Within TASK, HfSn2SSe5 (P3m1) (-0.75% uniaxial strain along [1-100]) is found to have a computed minimum direct energy gap of 1.765 eV.